Q: What does PBEsol, quasi-harmonic to first order give for SrMgTl2 (Fm-3m)?
A: The average linear thermal expansion coefficient at 300 K (PBEsol) is 24.5 ppm/°C, the PBEsol Grüneisen parameter γ at 300 K is 1.73 and the PBEsol thermal pressure coefficient at 300 K is 2.58 MPa/K.

Q: What does r²SCAN+rVV10 give for Be2 F6 Sn1 (#5)?
A: The mean atomic volume is 12.9 Å³/atom.

Task: estimate the r²SCAN, with polar phonons by Feynman's polaron result for inverse spinel Mg2SnO4 (#74).
Answer: Fröhlich polaron mass for electrons 0.428 m_0

Q: What does hybrid DFT (HSE06) give for Cd1 O4 Rb2 Ti1 (#82)?
A: The computed direct gap E_g^dir is 4.82 eV.

Q: What does r²SCAN+D4 give for BiOI (C2/m) (remark: without LO-TO splitting)?
A: The highest optical phonon frequency at Γ is 529 cm^-1.

Q: What does PBEsol, harmonic give for Ba1 Li4 (#139) (element: Ba)?
A: The minimum PBEsol ω_opt at Γ (< 0 if imaginary) is 101 cm^-1, the PBEsol maximum zone-center phonon frequency without the nonanalytic term is 291 cm^-1, the lowest cell-doubling zone-boundary phonon frequency from PBEsol (imaginary frequencies given as negative) is -43 cm^-1, the GGA-PBEsol frequency of the leading phonon instability (negative, 0 if absent) is -43 cm^-1 and the maximum phonon frequency (PBEsol) is 299 cm^-1.

Q: What does r²SCAN+rVV10 give for Pd1 Rb2 Se2 (#71)?
A: The volumetric mass density is 5.02 g/cm³, the energy above the lowest-energy combination of other phases is -53 meV per atom and the cohesive energy per atom is 3.35 eV atom⁻¹.

Task: estimate the r²SCAN+rVV10 result for Al4 Ba1 O7 (#62).
Answer: enthalpy of formation -3.32 eV atom⁻¹